Q: What does r2SCAN+rVV10 give for the reaction N-H* + MoF6 → N-MoF5* + HF on TiN(111) slab with NH groups filling all the positions that would continue the N sublattice (0.93 nm² of surface per supercell)?
A: The length of the new Mo-N bond in the product is 1.96 Å.